{"formula": "Sr2OTe", "sg": "Cmcm, #63", "xc": "r2SCAN", "V/N [Å³/atom]": 28.5}